When Hf2Ni2AlSb [I-42d] is calculated with r²SCAN, the enthalpy of formation is -0.70 eV per atom.
We ran r²SCAN+rVV10 shifted to the HSE06 gap on KCa2BiCl8 [P2/m] and found that its photon energy at which the direct absorption coefficient reaches 1 μm⁻¹ is 4.60 eV, its calculated onset energy in excess of the band gap E_g is 0.00 eV, its photon energy at which the direct absorption coefficient reaches 10 μm⁻¹ is 4.86 eV, its α at 589 nm (direct transitions only) is 0.00 per μm and its ideal solar cell efficiency η (thickness L = 0.5 μm, direct absorption) is 0.0 %.
When NaCeSe4 [P4/nbm] is calculated with r²SCAN+rVV10, the μ_0M is 0.077 T.
When Rb3VTe2S2 [Fmm2] is calculated with r²SCAN+rVV10, the electron effective mass for density of states calculations is 1.4 m_e, the effective density of states in the conduction band at 300 K is 4e+19 cm^-3, the energy distance from the lowest conduction band to the next is 0.15 eV, the valence-band hole effective mass is 1.1 m_e, the hole DOS mass m_dh is 1.6 m_e and the effective density of states in the valence band at 300 K is 5.1e+19 cm^-3.
We ran HSE06 on CsKMo3O10 [P-1] and found that its calculated direct band gap is 4.83 eV and its calculated fundamental gap including spin–orbit effects is 4.77 eV.
We ran r²SCAN+U on CrV3O8 [Cm] and found that its electron effective mass is 2.40 m_e.
We ran r²SCAN on Sc6SbTe2 [Pnma] and found that its 5s-projected electron count per Te site in the occupied bands is 1.7, its normalized first moment of the occupied Te 5s projected density of states about E_F is -12.68 eV, its 5p-projected electron count per Te site in the occupied bands is 4.6 and its normalized first moment of the occupied Te 5p projected density of states about E_F is -4.40 eV.
We ran r²SCAN on YWB3 [P21/m] and found that its enthalpy of formation is -0.61 eV per atom.
We ran r²SCAN on BaCe2AgS5 [I4/mcm] and found that its ΔE_hull is 30 meV per atom, its cohesive energy is 5.01 eV per atom and its mass per unit volume is 5.29 g cm⁻³.
We ran r²SCAN on Y3MnGa3Ge2 [P-62m] and found that its bulk modulus is 83 GPa.
When VRu3Si2 [P4/mmm] is calculated with r²SCAN, the log-log slope of magnetic moment versus volume is 2.31 and the bulk modulus B is 271 GPa.
We ran r²SCAN on Ru2TaSn [I4/mmm] and found that its rigidity modulus is 71.3 GPa, its modulus of elasticity is 194 GPa, its Poisson's ratio ν is 0.36, its mass per unit volume is 13 g cm⁻³, its bulk modulus B is 236 GPa and its universal elastic anisotropy (A_U) is 2.7.
We ran HSE06 on Cs2CrH4F10 [P21/c] and found that its calculated direct band gap is 3.34 eV.
When CaAg2AlS4 [I-42m] is calculated with r²SCAN, the ε_2^inter(3 eV) is 2.2 and the ε_2^inter(5 eV) is 5.6.
We ran r²SCAN on ZrPtH [P4/nmm] and found that its Zr 4d contribution to N(E_F) in states per eV per Zr atom is 0.53, its Pt 5d contribution to N(E_F) in states per eV per Pt atom is 0.14 and its H 1s contribution to N(E_F) in states per eV per H atom is 0.021.
When Rb2Cr3MoF12 [C2/m] is calculated with r²SCAN+U, the average Bader volume of Rb is 29.9 Å3, the average Bader volume of Cr is 9.3 Å3, the average Bader volume of Mo is 13.1 Å3 and the average Bader volume of F is 15.4 Å3.